DFT results

| Compound | Symmetry | Method | Result |
|---|---|---|---|
| Zr2Be2Te | P-6m2 | r2SCAN | V/N 18 A^3/atom |
| Sc2HfN | P63/mmc | r2SCAN | V/N 18 A^3/atom |
| Co2NbSi | Pnma | r2SCAN | largest local moment 0.72 μ_B; magnetization 0.00 T; abs((N_↑ − N_↓)/(N_↑ + N_↓)) at E_F 0.00 %; ferromagnetic stabilization energy relative to the lowest competing magnetic order -6 meV per magnetic atom |
| NiBF6 | P1 | r2SCAN+U | ΔH_f -2.4 eV per atom |
| Mn7Ti4O18 | P3 | r2SCAN+U | stabilization energy of the most stable spin configuration found, collinear or not, relative to the trial's own configuration 5.9 meV per magnetic atom; energy gain of noncollinear order at fixed geometry 7.8 meV per magnetic atom; noncollinear stabilization energy relative to the most stable collinear configuration 5.9 meV per magnetic atom; energy lowering from the most stable planar or collinear to a non-coplanar spin structure 0.0 meV per magnetic atom; E_FM − E_min (minimum over collinear and non-collinear orders) 73 meV per magnetic atom |
| Zn2MnWS6 | C2/m | r2SCAN+rVV10 | largest local moment 3.48 μ_B; magnetization 0.03 T; abs((N_↑ − N_↓)/(N_↑ + N_↓)) at E_F 9 %; ferromagnetic stabilization energy relative to the lowest competing magnetic order -74 meV per magnetic atom |
| MgFeGa | C2/c | r2SCAN | net magnetic moment μ 0.0 μB/atom |
| TaFeSi | Ama2 | r2SCAN | G 148 GPa; elastic modulus 367 GPa |